First-principles data

ωB97X-D3(BJ) predicts that gaseous ZrCl3(acac) (name: (acetylacetonato)trichlorozirconium) has a smallest Cl-Zr-O angle of 88 degrees, a largest Cl-Zr-O angle of 165 degrees and a O-Zr-O angle of 77 degrees.